Calculated properties

When GaYO3 (space group P3m1, no. 156) is calculated with GGA-PBEsol, the static relative permittivity is 15.2.
We ran GGA-PBE on Al2AsP (space group P3m1, no. 156) (+1.5% biaxial strain in the (10-10) plane) and found that its static relative permittivity is 11.2.
When KCaCO3F (space group P-6m2) is calculated with GGA-PBE, the static relative permittivity is 8.8.
When beta-SiC (+3% biaxial strain in the (001) plane) is calculated with GGA-PBEsol, the static relative permittivity is 10.7. When unstrained SiC (3C, F-43m) is measured, the static permittivity is 9.7 (300 K).
We ran GGA-PBE on MgSe (space group R3m, no. 160) and found that its static relative permittivity is 7.3.
We ran r²SCAN on MgSc2GeO6 (space group P2_1/c, no. 14) (at 10 GPa) and found that its static relative permittivity is 17.6.
When ZnGeN2 (space group R-3m, no. 166) is calculated with GGA-PBEsol (remark: doubtful), the static relative permittivity is 57.2.
When Mg3Ag2S4 (space group P-43m, no. 215) is calculated with GGA-PBEsol (remark: doubtful), the static relative permittivity is 10.1.
When LuGa2AlO6 (space group R3) is calculated with GGA-PBEsol, the static relative permittivity is 14.6.
We ran GGA-PBE on rock-salt AgCl (space group Fm-3m, no. 225) (on the lattice of NaCl) and found that its static relative permittivity is 21.5. Measurements on unstrained AgCl (cerargyrite, Fm-3m) find a static permittivity of 12.3.
When PbFCl-type YOCl is calculated with GGA-PBEsol, the static relative permittivity is 16.8.
We ran GGA-PBEsol on Al3GaAs4 (space group P-43m) (-0.75% biaxial strain in the (111) plane) (remark: doubtful) and found that its static relative permittivity is 12.4.
We ran GGA-PBE on α-quartz SiO2 (at 1.5 GPa) and found that its static relative permittivity is 4.7. Measurements on SiO2 (quartz, P3121) at ambient pressure find a static permittivity of 4.68 (single crystal).
When ScAlN2 (space group R-3m, no. 166) is calculated with r²SCAN, the static relative permittivity is 29.7.
We ran LDA on YAl3O6 (space group R3) and found that its static relative permittivity is 13.2.
When hexagonal GaN is calculated with LDA, the static relative permittivity is 10.0. Experimentally, it has a static permittivity of 8.9 (wurtzite).
We ran GGA-PBEsol on SnSi3C4 (space group P-43m, no. 215) (-0.5% biaxial strain in the (111) plane) and found that its static relative permittivity is 11.6.
When CsNbF6 (space group R-3, no. 148) is calculated with GGA-PBEsol, the static relative permittivity is 6.8.
When LaYO3 (space group P-3m1, no. 164) (+1.2% biaxial strain in the (0001) plane) is calculated with LDA, the static relative permittivity is 23.9. Experimentally, LaYO3 (Pnma) has a static permittivity of 29 (film, La2O3 and Y2O3 combined 1:1).
We ran GGA-PBEsol on BeZnSe2 (space group R3m, no. 160) and found that its static relative permittivity is 9.1.
When CaCl2 (space group Fm-3m) (+3% biaxial strain in the (001) plane) is calculated with GGA-PBEsol, the static relative permittivity is 12.0. In the lab, unstrained CaCl2 (deformed rutile, Pnnm) shows a static permittivity of 10.5.
We ran GGA-PBEsol on Mg2GeO4 (space group Fd-3m, no. 227) and found that its static relative permittivity is 8.4.
When MgCdS2 (space group R-3m, no. 166) (-0.75% biaxial strain in the (0001) plane) is calculated with GGA-PBE, the static relative permittivity is 23.8.
When matlockite (PbFCl) (space group P4/nmm) (-3% biaxial strain in the (001) plane) is calculated with GGA-PBE, the static relative permittivity is 35.8.
We ran r2SCAN+D3(BJ)-ATM on MgZn3S4 (space group P3m1) and found that its static relative permittivity is 7.9.
When rock-salt LiCl (space group Fm-3m) (+2.4% biaxial strain in the (110) plane) is calculated with GGA-PBEsol, the static relative permittivity is 13.8. In the lab, unstrained LiCl (Fm-3m) shows a static permittivity of 11.05 (static).
We ran GGA-PBE on CaLa2TiO6 (space group R-3) and found that its static relative permittivity is 121.8.
When TiSi2O6 (space group C2) (on the lattice of Si2GeO6) is calculated with GGA-PBEsol, the static relative permittivity is 5.9.
When SrTiN2 (space group P4/nmm, no. 129) is calculated with GGA-PBEsol (remark: doubtful), the static relative permittivity is 31.0.
We ran GGA-PBEsol on defect chalcopyrite ZnIn2Se4 (remark: doubtful) and found that its static relative permittivity is 11.8.
When LiRuN (space group P6_3mc, no. 186) is calculated with GGA-PBE (remark: doubtful), the static relative permittivity is 30.3.
We ran GGA-PBEsol on K4CdP2 (space group R-3m) (remark: doubtful) and found that its static relative permittivity is 8.5.